Simulation summary

Q: What does PBEsol give for BeHfSi in P6_3/mmc?
A: The phonon-limited resistivity at 300 K along the best direction is 12.50 μΩ cm, the ratio of the highest to the lowest resistivity by direction is 1.11, the phonon-limited resistivity at 77 K by Ziman's formula is 1.54 μΩ cm, the rise of the phonon-limited resistivity with temperature at 300 K is 0.422 % per K, the Drude lifetime of the electrons at 300 K is 45.7 fs and the plasma energy in PBEsol is 2.83 eV.

Q: What does PBEsol give for WC-type MoP?
A: The phonon-limited resistivity at 300 K along the best direction is 8.30 μΩ cm, the ratio of the highest to the lowest resistivity by direction is 1.39 and the resistivity at 300 K of a square wire 8 nm wide is 16.4 μΩ cm.

Task: estimate the PBEsol result for LaCu2Al3 in P6/mmm.
Answer: phonon-limited resistivity at 300 K along the best direction 17.90 μΩ cm, ratio of the highest to the lowest resistivity by direction 1.01, phonon-limited resistivity at 77 K by Ziman's formula 3.01 μΩ cm, rise of the phonon-limited resistivity with temperature at 300 K 0.36 % per K, Drude lifetime of the electrons at 300 K 14.1 fs and plasma energy in PBEsol 4.38 eV

Task: estimate the PBEsol result for Sn4Rh4Sr3 in I-43m.
Answer: phonon-limited resistivity at 300 K along the best direction 68.87 μΩ cm, ratio of the highest to the lowest resistivity by direction 1.00, phonon-limited resistivity at 77 K by Ziman's formula 13.17 μΩ cm, rise of the phonon-limited resistivity with temperature at 300 K 0.35 % per K, Drude lifetime of the electrons at 300 K 13.9 fs and plasma energy in PBEsol 2.26 eV

Task: estimate the PBEsol result for AlZnNiSc in F-43m.
Answer: phonon-limited resistivity at 300 K along the best direction 24.51 μΩ cm, ratio of the highest to the lowest resistivity by direction 1.00 and resistivity at 300 K of a square wire 8 nm wide 34.2 μΩ cm

Q: What does PBEsol give for OsTiB in P-62m?
A: The phonon-limited resistivity at 300 K along the best direction is 32.69 μΩ cm, the ratio of the highest to the lowest resistivity by direction is 2.22, the phonon-limited resistivity at 77 K by Ziman's formula is 2.88 μΩ cm, the rise of the phonon-limited resistivity with temperature at 300 K is 0.45 % per K, the Drude lifetime of the electrons at 300 K is 14.5 fs and the plasma energy in PBEsol is 2.56 eV.

Q: What does PBEsol give for OsSi in Pm-3m?
A: The phonon-limited resistivity at 300 K along the best direction is 4.23 μΩ cm, the ratio of the highest to the lowest resistivity by direction is 1.00, the phonon-limited resistivity at 77 K by Ziman's formula is 0.68 μΩ cm, the rise of the phonon-limited resistivity with temperature at 300 K is 0.37 % per K, the Drude lifetime of the electrons at 300 K is 30.1 fs and the plasma energy in PBEsol is 6.20 eV.

Q: What does PBEsol give for Y2BeZn2Si in P3m1?
A: The phonon-limited resistivity at 300 K along the best direction is 31.09 μΩ cm, the ratio of the highest to the lowest resistivity by direction is 6.41, the phonon-limited resistivity at 77 K by Ziman's formula is 6.29 μΩ cm, the rise of the phonon-limited resistivity with temperature at 300 K is 0.38 % per K, the Drude lifetime of the electrons at 300 K is 13.2 fs and the plasma energy in PBEsol is 2.93 eV.

Task: estimate the r2SCAN result for Zr2PTe2 in P-3m1.
Answer: phonon-limited resistivity at 300 K along the best direction 36.72 μΩ cm, ratio of the highest to the lowest resistivity by direction 21.89, phonon-limited resistivity at 77 K by Ziman's formula in r2SCAN 8.54 μΩ cm, rise of the phonon-limited resistivity with temperature at 300 K in r2SCAN 0.365 % per K, Drude lifetime of the electrons at 300 K in r2SCAN 7.8 fs and plasma energy in r2SCAN 3.42 eV

Task: estimate the PBEsol result for ZnNi2Si in Fm-3m.
Answer: phonon-limited resistivity at 300 K along the best direction 9.84 μΩ cm, ratio of the highest to the lowest resistivity by direction 1.00 and resistivity at 300 K of a square wire 8 nm wide 21.0 μΩ cm

Q: What does PBEsol give for BiPdLi in F-43m?
A: The phonon-limited resistivity at 300 K along the best direction is 13.57 μΩ cm, the ratio of the highest to the lowest resistivity by direction is 1.00, the phonon-limited resistivity at 77 K by Ziman's formula is 2.82 μΩ cm, the rise of the phonon-limited resistivity with temperature at 300 K is 0.35 % per K, the Drude lifetime of the electrons at 300 K is 8.1 fs and the plasma energy in PBEsol is 6.67 eV.

Q: What does PBEsol give for Be3Cu2Ni7Si2 in R-3m?
A: The phonon-limited resistivity at 300 K along the best direction is 13.22 μΩ cm, the ratio of the highest to the lowest resistivity by direction is 2.51, the phonon-limited resistivity at 77 K by Ziman's formula is 2.58 μΩ cm, the rise of the phonon-limited resistivity with temperature at 300 K is 0.374 % per K, the Drude lifetime of the electrons at 300 K is 12.7 fs and the plasma energy in PBEsol is 4.83 eV.